Simulation summary

Q: What does PBEsol give for a (110)-oriented Pb5Se4Te surface [C2/m] (8.2 Å thick film)?
A: The mean distance to the nearest neighbour is 2.837 Å, the distance between the film's outermost nuclei is 7.144 Å and the shortest distance between two atoms is 2.737 Å.

Task: estimate the PBE+D4 result for a neutral phosphorus self-interstitial in In3P2Sb [P3m1] (+2% equibiaxial strain in (0001) ∥ cubic {111}, supercell size: 24 atoms, pure elemental reservoirs) (remark: doubtful: it includes the strain energy of another functional's geometry).
Answer: formation energy 1.76 eV

Q: What does PBE give for VHfS4 [P2/m]?
A: The density of states within about 0.2 eV of the Fermi level is 0.440 states/eV per atom, the spin polarisation near the Fermi level is 89.49 % and the largest spin moment on one atom is 1.314 μB.

Task: estimate the rSCAN result for a substitutional niobium impurity at the tantalum site (site 1 of 2) in HfTa2ZrSi4 [Pmm2] (+2% biaxial strain in the (001) plane ({10-10} of the parent hexagonal lattice), 25% Nb doping).
Answer: density of states within about 0.4 eV of the Fermi level 0.419 states/eV per atom

Q: What does LDA give for a two-dimensional structure of Bi2PCl2I [Pmn21] (layer number N = 1)?
A: The formation energy is -0.54 eV/atom.

Q: What does r²SCAN+D3(BJ) give for a two-dimensional structure of InSbSe3 [C2/m] (layer number N = 1)?
A: The mean distance to the nearest neighbour is 2.751 Å, the height between the outermost atoms is 6.686 Å, the lattice constant a is 3.976 Å and the lattice constant b is 6.880 Å.

Q: What does PBEsol give for a neutral Ge vacancy in SiGe [C2/c] (32-atom cell)?
A: The computed gap between filled and empty levels is 0.000 eV.

Q: What does HSE06 give for a (100)-oriented Hg5Se4Te surface [I-4m2] (8.8 Å thick film)?
A: The electron affinity is 4.45 eV.

Q: What does PBE give for a (11-20)-oriented InGaAlP3 surface [P3m1] (6.0 Å thick film)?
A: The ionization potential is 5.48 eV.

Task: estimate the PBEsol result for a (010)-oriented HfZrO4 surface [Pc] (15.2 Å thick film).
Answer: ionization potential 6.88 eV

Q: What does r2SCAN give for a neutral vacant zinc site in spinel ZnGa2O4 [Fd-3m] (28-site supercell)?
A: The net spin moment of the cell is 2 μB and the largest spin moment on one atom is 0.443 μB.

Q: What does PBE0@PBE give for pyrite-type CdSe2?
A: The computed band gap is 2.16 eV.

Task: estimate the PBE result for In2HfSiO7 [Cm].
Answer: density 5.914 g/cm³, mean distance to the nearest neighbour 1.845 Å, lattice constant a 6.648 Å, lattice constant b 8.956 Å, lattice constant c 5.271 Å and β of the conventional cell 101.3 °

Task: estimate the HSE06@PBE result for a (001)-oriented monoclinic Li2SO4 surface (8.0 Å thick film).
Answer: computed smallest direct gap 7.445 eV

Task: estimate the PET-OMat-S (machine-learned potential) result for a substitutional rhenium impurity at the molybdenum site in WMoS3Se [P3m1] (substituted fraction x = 1/4) (remark: doubtful: it includes the strain energy of another functional's geometry).
Answer: substitution energy 1.32 eV

Q: What does HSE06 give for a (11-20)-oriented Cd3S2Se surface [P3m1] (6.4 Å thick film)?
A: The electron affinity is 3.83 eV.

Task: estimate the PBE+D3(BJ) result for a two-dimensional structure of α-GaGeTe (number of layers: 2).
Answer: cleavage energy 0.32 J/m2

Task: estimate the rev-vdW-DF2 result for a neutral Cd interstitial in CdZnSe2 [R3m] (28-atom cell, from the pure elements) (remark: doubtful: it includes the strain energy of another functional's geometry).
Answer: formation energy 2.21 eV

Q: What does HSE06@PBE give for the (11-20) surface of MgZnTe2 [R3m] (8.8 Å film)?
A: The computed smallest direct gap is 2.908 eV.

Q: What does MACE-MPA-0 (machine-learned potential) give for Zn4SnGeSi2O12 [R3]?
A: The formation energy is -1.92 eV/atom.

Q: What does PBEsol give for a substitutional bromine impurity at the sulfur site (site 1 of 2) in Cu2In2S3Se [C2] (substituted fraction x = 1/12)?
A: The lattice constant a is 12.60 Å, the lattice constant b is 5.594 Å, the lattice constant c is 5.588 Å, the mean distance from the doped site to its 4 nearest neighbours is 2.746 Å and the change in volume per atom is 2.592 %.

Task: estimate the LDA result for a (110)-oriented alpha-Sn surface [Fd-3m] (H-capped slab of thickness 7.1 Å).
Answer: surface energy relative to the bulk and H2 molecules 0.445 J/m²

Q: What does PET-MAD-S 1.6 (machine-learned potential) give for HfScN2 [P4/mmm]?
A: The highest zone-centre vibration of the computed cell is 501.4 cm⁻¹ and the energy of mixing from HfN and ScN in the Fm-3m structure is -69.18 meV/atom.

Q: What does PBE give for the (110) surface of NiCu3 [Pmmm] (6.2 Å film)?
A: The mean distance to the nearest neighbour is 2.503 Å, the distance between the film's outermost nuclei is 4.194 Å and the shortest distance between two atoms is 2.458 Å.